{"formula": "Sc3LuC3", "sg": "#9", "xc": "r2SCAN meta-GGA", "ΔE_f [eV/atom]": -0.66}
{"formula": "BiSbS2I2", "sg": "#31", "xc": "PET-OMat-S+D3(BJ) (machine-learned potential)", "ΔE_f [eV/atom]": -0.59}
{"formula": "barium trisulfide", "sg": "#41", "xc": "DFT (PBEsol)", "ΔE_f [eV/atom]": -1.12}
{"formula": "Pt6Ba2SiAs", "sg": "#166", "xc": "rev-vdW-DF2", "remark": "doubtful: it includes the strain energy of another functional's geometry", "ΔE_f [eV/atom]": -0.64}